formula, symmetry, case, method, remark, share of the positron within 2 Å of the missing Pt1 [%]
Sc5Pt6Cd, Immm, vacancy: Pt1, "r2SCAN, with the LDA for the positron", may be too large, 85